Simulation summary

reaction CH3OH* → CH3* + OH* on Ir(211) precovered with 1.6 hfac per nm², 1.82 nm² cell, hfac: hexafluoroacetylacetonate by harmonic transition-state theory on optB88-vdW//rev-vdW-DF2 (remark: the same calculation in rev-vdW-DF2 missed its lab check on clean surfaces' barriers; any barrier to entering the layer is left out) => decadic logarithm of the reactive sticking coefficient at 300 °C in the absence of blocking by the layer -3.7
the reaction H2* → 2 H* on Mo(110) precovered with 4.5 N(CH3)2 per nm², 1.12 nm² cell by harmonic transition-state theory on r2SCAN+rVV10//rev-vdW-DF2 (remark: the same calculation in rev-vdW-DF2 missed its lab check on clean surfaces' barriers; the layer rearranges into a higher form than its reference, and a lower one may exist; any barrier to entering the layer is left out; no saddle, as the path falls straight to the products) => decadic logarithm of the reactive sticking coefficient at 300 °C in the absence of blocking by the layer -0.2
reaction Ru(C2H5)Cp(CO)2* → RuCp(CO)2* + C2H5* on Ru(10-15) precovered with 8.9 CO per nm², slab area 1.69 × 10⁻¹⁴ cm² per cell by harmonic transition-state theory on RPBE//rev-vdW-DF2 (remark: the barrier may be far too high, as the path may not begin at the reactant's lowest pose; any barrier to entering the layer is left out; may be too fast, as any rise to the separated fragments isn't counted) => decadic logarithm of the reactive sticking coefficient at 300 °C in the absence of blocking by the layer -31.3
CH₃CH₂I* dissociation to CH₂CH₂I* and H* on the Rh(111) surface with 1.9 preadsorbed EtCp ligands per nm², slab area 1.57 × 10⁻¹⁴ cm² per cell by harmonic transition-state theory on RPBE//rev-vdW-DF2 (remark: the barrier may be too high, as the path starts above the reactants' lowest state; any barrier to entering the layer is left out; only an estimate, as no saddle converged; may be too fast, as any rise to the separated fragments isn't counted; a reactant or product has no intact minimum; further bonds break past the saddle) => decadic logarithm of the reactive sticking coefficient at 300 °C in the absence of blocking by the layer -15.9
the reaction Co(CH2CHCH2)(CO)3* → Co(CH2CHCH)(CO)3* + H* on Co/Si-terminated CoSi(100) precovered with 6.4 Cl per nm², 1.56 nm² cell by harmonic transition-state theory on r2SCAN+rVV10//rev-vdW-DF2 (remark: the same calculation in rev-vdW-DF2 missed its lab check on clean surfaces' barriers; the barrier may be too high, as the path starts above the reactants' lowest state; the surface itself rearranges; the layer rearranges into a higher form than its reference, and a lower one may exist; any barrier to entering the layer is left out; the slab's lower magnetic state isn't used; may be too fast, as any rise to the separated fragments isn't counted) => decadic logarithm of the reactive sticking coefficient at 300 °C in the absence of blocking by the layer -5.7
the reaction AlH(CH3)2* → AlH(CH3)* + CH3* on Al-terminated Al3Ta(110) precovered with 3.6 N(CH3)2 per nm², 1.4 nm² cell by harmonic transition-state theory on r2SCAN+rVV10//rev-vdW-DF2 (remark: the same calculation in rev-vdW-DF2 missed its lab check on clean surfaces' barriers; the layer rearranges into a higher form than its reference, and a lower one may exist; any barrier to entering the layer is left out; only an estimate, as no saddle converged) => decadic logarithm of the reactive sticking coefficient at 300 °C in the absence of blocking by the layer 0.0